DFT results

formula	symmetry	case	functional	atomic volume [Å³/atom]
monoclinic Ga2Cu2Se3S	C2	at a pressure of 3 GPa	PET-OMat-S+D3(BJ) (machine-learned potential)	20.0
tetragonal Ti3NbGe2	I4mm	-	GGA-PBEsol	15.9
monoclinic In4SSe	C2/m	-1% (001) biaxial strain	PET-OMAD-S (machine-learned potential)	25.4
SnPbS2	R-3m	-	GGA-PBEsol	24.7
tetragonal Ge2SSe	I41/amd	-	HSE06 hybrid DFT	20.8
monoclinic Au5Ta	C2/m	at a pressure of 6 GPa	HISS+SOC	16.7
trigonal SnIn2Rh2	P-3m1	+3% (0001) biaxial strain	GGA-PBEsol	19.6
tetragonal Al4Ni5Si	P4/mmm	-	r2SCAN meta-GGA	11.6